Computed values

## C4O2S4 (space group P2_1/c, No. 14), P = 1.5 GPa
rVV10 results
harmonic average of the effective mass of holes over crystal directions: 2.354 m0

## PbTi2SnO6 (space group Fm-3m, No. 225)
TASK results
harmonic average of the effective mass of holes over crystal directions: 0.454 m0